Within RPBE on r²SCAN+rVV10 geometries, a wurtzite-phase GaN(0001) layer between two platinum (111) contacts held at the same potential (monodomain ferroelectric 8 cation layers thick, fcc Pt constrained to its in-plane lattice, abrupt interfaces) (remark: not checked against measurements) is found to have an out-of-plane electric field E_film (negative if opposed to the polarization P) of 0.5 MV/cm.
tetragonal (P4mm) BaTiO₃(001) sandwiched between short-circuited Al(001) electrodes (16 cation planes thick, ending in TiO2 below and BaO above, fcc Al strained to fit the film, abrupt single-domain model, polarized toward the top interface, polarity named as it started) was studied in TASK on r²SCAN+rVV10 geometries (remark: not checked against measurements; the film lost most of its polarization as it relaxed; an electrode reconstructed; carriers spilled into the film in r2SCAN+rVV10, so barriers and fields reflect a pinned band edge, not the interface; rough, as the potential in the film isn't linear), where its out-of-plane electric field E_film (negative if opposed to the polarization P) equals -1.3 MV/cm.
a polar Pca2_1 Hf₀.₅Zr₀.₅O₂(111) slab between the (0001) faces of two ruthenium electrodes shorted together (cation-ordered monodomain film of 6 cation layers, hcp Ru strained to the film lattice, sharp interfaces, P relative to cubic fluorite, top interface with 1/4 excess O per terminal cation, P toward the bottom electrode) was studied in LDA on r²SCAN+rVV10 geometries (remark: not checked against measurements), where its out-of-plane electric field E_film (negative if opposed to the polarization P) equals 0.8 MV/cm.
Within RPBE on r²SCAN+rVV10 geometries, a capacitor at V = 0 (film: wurtzite Al₀.₆₇Sc₀.₃₃N (0001), both electrodes: TiN (111) with Ti termination) (8 cation planes thick, ordered alloy with zigzag chains of the rarer cation, at +2% biaxial strain, rock-salt TiN strained to fit the film, abrupt single-domain model) (remark: not checked against measurements) is found to have an out-of-plane electric field E_film (negative if opposed to the polarization P) of 5.7 MV/cm.
a P4mm PbZr₀.₅Ti₀.₅O₃(001) slab between two SrO-terminated SrRuO₃(001) electrodes held at the same potential (17 cation planes thick, ending in (Zr,Ti)O2, ordered alloy, cubic perovskite SrRuO3 strained to fit the film, abrupt single-domain model) was studied in PBEsol on r²SCAN+rVV10 geometries (remark: not checked against measurements; sensitive to spin; a band edge is near the Fermi level in r2SCAN+rVV10, so carriers may spill into the film), where its out-of-plane electric field E_film (negative if opposed to the polarization P) equals -5.4 MV/cm.
the short-circuited ZrB₂/wz-Al₀.₇₅Sc₀.₂₅N/ZrB₂ heterostructure (B-terminated electrodes, all layers (0001)-oriented) (monodomain layer 8 cation planes thick, lower-fraction cation ordered into zigzag chains, abrupt junctions, ZrB₂ (AlB₂ prototype) strained to be commensurate with the layer) was studied in TASK on r²SCAN+rVV10 geometries (remark: not checked against measurements), where its out-of-plane electric field E_film (negative if opposed to the polarization P) equals 7.3 MV/cm.
Within RPBE on r²SCAN+rVV10 geometries, a wurtzite-phase GaN(0001) layer between two molybdenum (110) contacts held at the same potential (film: 8 cation layers, single domain, electrodes: BCC Mo strained to film, interfaces: abrupt) (remark: not checked against measurements; a band edge is near the Fermi level in r2SCAN+rVV10, so carriers may spill into the film) is found to have an out-of-plane electric field E_film (negative if opposed to the polarization P) of 5.9 MV/cm.
a wurtzite-phase GaN(0001) layer between two rhodium (111) contacts held at the same potential (monodomain ferroelectric 8 cation layers thick, fcc Rh constrained to its in-plane lattice, abrupt interfaces) was studied in RPBE on r²SCAN+rVV10 geometries (remark: not checked against measurements), where its out-of-plane electric field E_film (negative if opposed to the polarization P) equals 0.9 MV/cm.
a shorted capacitor of tetragonal (P4mm) BaTiO3 (001) between SrO-ended SrRuO3(001) electrodes (21 cation planes thick, ending in TiO2, cubic perovskite SrRuO3 strained to fit the film, abrupt single-domain model) was studied in TASK on r²SCAN+rVV10 geometries (remark: not checked against measurements), where its out-of-plane electric field E_film (negative if opposed to the polarization P) equals -2.4 MV/cm.
Within RPBE on r²SCAN+rVV10 geometries, tetragonal (P4mm) KNbO₃(001) sandwiched between short-circuited Au(001) electrodes (17 cation planes thick, ending in KO, fcc Au strained to fit the film, abrupt single-domain model) (remark: not checked against measurements; a band edge is near the Fermi level in r2SCAN+rVV10, so carriers may spill into the film) is found to have an out-of-plane electric field E_film (negative if opposed to the polarization P) of -1.1 MV/cm.
tetragonal (P4mm) PbTiO₃(001) sandwiched between short-circuited Ag(001) electrodes (17 cation planes thick, ending in PbO, fcc Ag strained to fit the film, abrupt single-domain model) was studied in PBEsol on r²SCAN+rVV10 geometries (remark: not checked against measurements; the electrode is strained by up to 5.0%; sensitive to the k-mesh; a band edge is near the Fermi level in r2SCAN+rVV10, so carriers may spill into the film), where its out-of-plane electric field E_film (negative if opposed to the polarization P) equals -4.1 MV/cm.
a polar Pca2_1 Hf₀.₅Zr₀.₅O₂(001) slab between the (110) faces of two tungsten electrodes shorted together (8 cation planes thick, ordered alloy, bcc W strained to fit the film, abrupt single-domain model, polarization counted from cubic fluorite, with 1/2 O added and 1/2 H added for each outermost cation at its top interface, polarized toward the top interface) was studied in RPBE on r²SCAN+rVV10 geometries (remark: not checked against measurements), where its out-of-plane electric field E_film (negative if opposed to the polarization P) equals 0.5 MV/cm.
FE BaTiO₃ (tetragonal, P4mm, (001) orientation) between the Rh-terminated faces of two RhAl(001) electrodes shorted together (abrupt interfaces, CsCl-type RhAl strained to match a single-domain, BaO-terminated film of 17 cation planes) was studied in r²SCAN+rVV10 (remark: not checked against measurements; the electrode is strained by up to 5.7%), where its out-of-plane electric field E_film (negative if opposed to the polarization P) equals 0.1 MV/cm.
Within PBEsol on r²SCAN+rVV10 geometries, (001)-oriented polar orthorhombic Hf₀.₅Zr₀.₅O₂ (space group Pca2_1) between short-circuited titanium-terminated TiN(111) electrodes (8 cation planes thick, ordered alloy, rock-salt TiN strained to fit the film, abrupt single-domain model, polarization counted from cubic fluorite, with 1 O added for each outermost cation at its top interface, polarized toward the top interface) (remark: not checked against measurements; a band edge is near the Fermi level in r2SCAN+rVV10, so carriers may spill into the film) is found to have an out-of-plane electric field E_film (negative if opposed to the polarization P) of -2.7 MV/cm.
Within PBEsol on r²SCAN+rVV10 geometries, a polar Pca2_1 Hf₀.₅Zr₀.₅O₂(001) slab between the (110) faces of two molybdenum electrodes shorted together (8-cation-layer ordered-alloy film, bcc-Mo electrodes strained to the film lattice, monodomain, sharp interfaces, P relative to cubic fluorite, topmost cation layer fully substituted with La, 1/2 O vacancies at the top interface per cation in that layer, P pointing toward the top electrode) (remark: not checked against measurements) is found to have an out-of-plane electric field E_film (negative if opposed to the polarization P) of -0.3 MV/cm.
a polar Pca2_1 Hf₀.₅Zr₀.₅O₂(111) slab between the (0001) faces of two cobalt electrodes shorted together (ordered alloy, 6 cation layers thick, Co (hcp) strained to the film's in-plane lattice, single-domain state, abrupt interfaces, polarization zero at cubic fluorite) was studied in LDA on r²SCAN+rVV10 geometries (remark: not checked against measurements), where its out-of-plane electric field E_film (negative if opposed to the polarization P) equals -0.1 MV/cm.
Within RPBE on r²SCAN+rVV10 geometries, a shorted capacitor of polar (Pca21) Hf0.5Zr0.5O2 (001) between O-ended RuO2(100) electrodes (8 cation planes thick, ordered alloy, rutile RuO2 strained to fit the film, abrupt single-domain model, polarization counted from cubic fluorite) (remark: not checked against measurements; sensitive to spin; the film became distorted at an interface) is found to have an out-of-plane electric field E_film (negative if opposed to the polarization P) of -8.3 MV/cm.
a wurtzite-phase Al₀.₆₇Sc₀.₃₃N(0001) layer between two platinum (111) contacts held at the same potential (8 cation planes thick, ordered alloy with zigzag chains of the rarer cation, at -1% biaxial strain, fcc Pt strained to fit the film, abrupt single-domain model) was studied in LDA on r²SCAN+rVV10 geometries (remark: not checked against measurements), where its out-of-plane electric field E_film (negative if opposed to the polarization P) equals 1.8 MV/cm.
Within PBEsol on r²SCAN+rVV10 geometries, a shorted capacitor of tetragonal (P4mm) PbZr0.5Ti0.5O3 (001) between Al(001) electrodes (17 cation planes thick, ending in PbO, ordered alloy, fcc Al strained to fit the film, abrupt single-domain model) (remark: not checked against measurements; an electrode reconstructed) is found to have an out-of-plane electric field E_film (negative if opposed to the polarization P) of -1.9 MV/cm.
a wurtzite-phase Al₀.₆₇Sc₀.₃₃N(0001) layer between two aluminum (111) contacts held at the same potential (8 cation planes thick, ordered alloy with zigzag chains of the rarer cation, fcc Al strained to fit the film, abrupt single-domain model, with 1/3 O added for each outermost cation at its top interface, polarized away from the top interface) was studied in PBEsol on r²SCAN+rVV10 geometries (remark: not checked against measurements; an electrode reconstructed), where its out-of-plane electric field E_film (negative if opposed to the polarization P) equals -4.7 MV/cm.
Within TASK on r²SCAN+rVV10 geometries, the short-circuited ZrB₂/wz-Al₀.₆₇Sc₀.₃₃N/ZrB₂ heterostructure (Zr-terminated electrodes, all layers (0001)-oriented) (monodomain layer 8 cation planes thick, lower-fraction cation ordered into zigzag chains, abrupt junctions, ZrB₂ (AlB₂ prototype) strained to be commensurate with the layer) (remark: not checked against measurements; carriers spilled into the film in r2SCAN+rVV10, so barriers and fields reflect a pinned band edge, not the interface) is found to have an out-of-plane electric field E_film (negative if opposed to the polarization P) of 10.3 MV/cm.
Within TASK on r²SCAN+rVV10 geometries, a capacitor at V = 0 (film: wurtzite Al₀.₆₇Sc₀.₃₃N (0001), both electrodes: ZrN (111) with Zr termination) (ferroelectric: 8 cation layers, single domain, ordering: zigzag minority-cation chains, electrodes: rock-salt ZrN strained to the ferroelectric, interfaces: abrupt) (remark: not checked against measurements) is found to have an out-of-plane electric field E_film (negative if opposed to the polarization P) of -2.5 MV/cm.
Within PBEsol on r²SCAN+rVV10 geometries, a capacitor at V = 0 (film: wurtzite AlN (0001), both electrodes: CoAl (001) with Al termination) (single-domain film of 8 cation layers, abrupt interfaces, CsCl-type CoAl coherently strained to the film) (remark: not checked against measurements) is found to have an out-of-plane electric field E_film (negative if opposed to the polarization P) of 6.0 MV/cm.
Within r²SCAN+rVV10, a wurtzite-phase Al₀.₆₇Sc₀.₃₃N(0001) layer between two rhodium (111) contacts held at the same potential (film: 8 cation layers, single domain, alloy ordering: zigzag minority-cation chains, electrodes: FCC Rh strained to film, interfaces: abrupt) (remark: not checked against measurements) is found to have an out-of-plane electric field E_film (negative if opposed to the polarization P) of 0.4 MV/cm.